Computed values

Na₄InNp₃S₈ (#166) was studied in DFT (r2SCAN), where its volume equals 23.4 Å³/atom.
Rb₂Li₄Gd₄S₉ (#12) was studied in DFT (r2SCAN), where its volume equals 23.4 Å³/atom.
Within DFT (r2SCAN), MnAu2 (Pnma) is found to have a volume of 16.8 Å³/atom.
BaSr7Ca4 (Cm) was studied in DFT (r2SCAN), where its volume equals 52.7 Å³/atom.
Within DFT (r2SCAN), Zr₃FeCo₈ (#160) is found to have a volume of 13.4 Å³/atom.
In₁₄GaBi (#123) was studied in DFT (r2SCAN), where its volume equals 26.4 Å³/atom.
SrYAuSi₃ (#69) was studied in DFT (r2SCAN), where its volume equals 21.5 Å³/atom.
C₁₃H₁₂N₂O₂ (#9) was studied in r2SCAN+rVV10, where its volume equals 9.4 Å³/atom.
La₃Mg (#44) was studied in DFT (r2SCAN), where its volume equals 34.2 Å³/atom.
Rb3UTe4 (P2/c) was studied in r2SCAN+rVV10, where its volume equals 42.1 Å³/atom.
Within DFT (r2SCAN), Ca₃Mg₄Cu₂ (#12) is found to have a volume of 25.7 Å³/atom.
Within r2SCAN+rVV10, C₁₂H₁₂Br₄O₂ (#15) is found to have a volume of 11.8 Å³/atom.
Rb₃LaCl₆ (#148) was studied in r2SCAN+rVV10, where its volume equals 36.9 Å³/atom.
Mg₂Rh₅SiB₂ (#127) was studied in DFT (r2SCAN), where its volume equals 12.4 Å³/atom.
Within r2SCAN+U+rVV10, KV₂Br₈ (#12) is found to have a volume of 35.1 Å³/atom.
Within DFT (r2SCAN), La₇Pt₂Au₂ (#44) is found to have a volume of 30.6 Å³/atom.